Calculated properties

| formula | space group | theory | static dielectric constant κ |
|---|---|---|---|
| Ni3(BO3)2 | Pnnm | PBEsol | 10.8 |